First-principles data

DFT-r2SCAN run on Zr3ZnAl2 (P4/mmm) finished: ε″ (interband, 0.5 eV) = 54, ε″ (interband, 0.75 eV) = 31, ε″ (interband, 1 eV) = 32, ε″ (interband, 1.25 eV) = 24, ε″ (interband, 1.5 eV) = 19, ε″ (interband, 2 eV) = 17
DFT-HSE06 run on monoclinic potassium erbium bismuth telluride (K3Er2BiTe6) (C2/m) (remark: 4f levels left out) finished: calculated band gap Eg = 2.72 eV
DFT-r2SCAN run on Li5NBr2 (Immm) finished: shear modulus G = 17.9 GPa, Young's modulus E = 44.5 GPa, Poisson's ratio (μ) = 0.24, ρ_calc = 2.52 g/cm³, bulk modulus under hydrostatic loading = 27.8 GPa, universal anisotropy index A^U = 0.67
r²SCAN+rVV10 run on triclinic C40H24S2 (P-1) finished: S-site Vzz = 16.3 ×10²¹ V/m², ηQ(S) = 0.48, unsigned quadrupole coupling constant (QCC) of S = 27.3 MHz, highest ν_NQR(S) = 14.2 MHz
r²SCAN+U shifted to the HSE06 gap run on trigonal rubidium lithium uranium chloride (RbLiUCl6) (P-31c) finished: photon energy at which the direct absorption coefficient reaches 1 μm⁻¹ = 3.33 eV, calculated absorption onset energy minus bandgap = 0.02 eV, photon energy at which the direct absorption coefficient reaches 10 μm⁻¹ = 4.89 eV, absorption coefficient at 589 nm from direct transitions = 0.00 per μm, theoretical maximum power conversion efficiency of a 0.5 μm thick solar cell from direct absorption = 0.4 %
DFT-r2SCAN run on orthorhombic TiVCr intermetallic (Cmcm) finished: resistivity × MFP, worst axis = 25.7 ×10⁻¹⁶ Ω m²
DFT-r2SCAN run on tetragonal ScNi2Au intermetallic (P4/mmm) finished: calculated band gap Eg = 0.00 eV
DFT-r2SCAN run on monoclinic zirconium iridium germanide (Zr2Ir2Ge) (C2/c) finished: average Bader charge of Zr = 1.69 e, average Bader charge of Ir = -1.48 e, average Bader charge of Ge = -0.44 e
DFT-r2SCAN run on Rh4B3 (R-3m) finished: shear modulus G = 92.6 GPa, Young's modulus E = 249 GPa, Poisson's ratio (μ) = 0.35, ρ_calc = 9.65 g/cm³, bulk modulus under hydrostatic loading = 266 GPa, universal anisotropy index A^U = 1.6
r²SCAN+rVV10 run on triclinic C11H13ClN2O (P-1) finished: average Bader charge of C = 0.16 e, average Bader charge of H = 0.15 e, average Bader charge of O = -1.24 e, average Bader charge of N = -0.86 e, average Bader charge of Cl = -0.75 e
DFT-r2SCAN run on monoclinic La2Pd2In3 intermetallic (C2/m) finished: single-crystal elastic constant C44 = 44.7 GPa, single-crystal elastic constant C55 = 26.5 GPa, single-crystal elastic constant C66 = 21.9 GPa, single-crystal elastic constant C15 = 6.7 GPa, single-crystal elastic constant C25 = -3.1 GPa, single-crystal elastic constant C35 = 4.8 GPa
DFT-r2SCAN run on orthorhombic Y3Sc2Mg2 intermetallic (Cmmm) finished: net magnetic moment μ = 0.00 μB per atom
r²SCAN+U run on orthorhombic F7Mn6O5 (Amm2) finished: shear modulus G = 42.1 GPa, Young's modulus E = 114 GPa, Poisson's ratio (μ) = 0.35, ρ_calc = 4.38 g/cm³, bulk modulus under hydrostatic loading = 115 GPa, universal anisotropy index A^U = 5.3
r²SCAN+rVV10 run on triclinic potassium mercury ruthenium chloride (KHg2RuCl8) (P-1) finished: shortest Ru–Cl bond length = 2.34 Å, shortest Hg–Cl bond length = 2.56 Å, shortest K–Cl bond length = 3.07 Å
r²SCAN+rVV10 run on trigonal thallium strontium actinium bromide (TlSrAcBr6) (P-31c) finished: number of 6s electrons per thallium atom in filled states = 2.0, thallium 6s band centre (filled states only, valence band top at zero) = -3.22 eV, number of 6p electrons per thallium atom in filled states = 0.7, number of 6d electrons per actinium atom in filled states = 1.6, number of 5f electrons per actinium atom in filled states = 0.4, actinium 5f band centre (filled states only, valence band top at zero) = -1.35 eV
DFT-r2SCAN run on MoNi4Pd (F-43m) finished: ε″ (interband, 3 eV) = 20, ε″ (interband, 5 eV) = 6.4